Task: estimate the rev-vdW-DF2 result for Ta₂W₄PS₉Se₂ in P1 (close pair).
Answer: electronic DOS in a window of about ±0.4 eV centered on the Fermi energy 0.301 states/eV per atom

Q: What does HISS give for Mg substituting for Au in NbAu2 in P6/mmm (1 in 18)?
A: The electronic DOS in a window of about ±0.4 eV centered on the Fermi energy is 0.267 states/eV per atom.

Task: estimate the PBEsol result for cadmium incorporated on the silver sublattice (CdAg) (next to 9 Ag and 5 Sc) in Sc₂Ag₃ in I4/mmm (1 in 15).
Answer: electronic DOS in a window of about ±0.4 eV centered on the Fermi energy 0.703 states/eV per atom

Q: What does r2SCAN+D3(BJ) give for a neutral vacant titanium site (VTi) in Ti₂Ta₅ in I4/mmm (35-atom cell)?
A: The electronic DOS in a window of about ±0.4 eV centered on the Fermi energy is 1.169 states/eV per atom.

Task: estimate the TM result for V₄CP₂N in P-3m1.
Answer: electronic DOS in a window of about ±0.4 eV centered on the Fermi energy 0.623 states/eV per atom

Q: What does r2SCAN+SOC give for gold incorporated on the palladium sublattice (AuPd) (next to 10 Pd and 2 Sn) in Pd₅Sn in R32 (1 in 20)?
A: The electronic DOS in a window of about ±0.4 eV centered on the Fermi energy is 0.633 states/eV per atom.

Q: What does r2SCAN+SOC give for Ga substituting for As in La2Ir4AsP3 in P-4m2 (1 in 4)?
A: The electronic DOS in a window of about ±0.4 eV centered on the Fermi energy is 0.458 states/eV per atom.

Task: estimate the LDA result for gallium incorporated on the germanium sublattice (GaGe) (site 1 of 3) in MnFe₆Ge₆ in P6/mmm (16.7% Ga).
Answer: electronic DOS in a window of about ±0.4 eV centered on the Fermi energy 0.881 states/eV per atom, spin polarisation in the vicinity of the Fermi level -45.00 %, total spin moment ms of the cell 12.58 μ_B and maximum local spin moment 3.460 μ_B